Calculated properties

CdNi2O5 (space group P-1) | r²SCAN+U | formation energy -0.9 eV/atom
Hf₂MnFe₂Ga (space group Cmcm) | r2SCAN meta-GGA | formation energy -0.3 eV/atom
NaCoIO₆ (space group P312) | r²SCAN+U | formation energy -0.9 eV/atom
CrRuCl₆ (space group P6̄2m) | r²SCAN+U | formation energy -1.1 eV/atom